Simulation summary

Formula, Case, Functional, Bader partial charge on silicon in the outermost atomic layer [e], net Bader charge on the Si atom in the second atomic layer [e], Bader charge of the Si atom in the third atomic layer [e], Bader charge of Si in layer 4 [e], Sixth-layer Si Bader charge [e]
clean AlSb(110), "neutral Si atom on Sb's site, 1.61 nm² cell", r2SCAN+rVV10, -1.78, -2.21, -2.23, -2.24, -2.25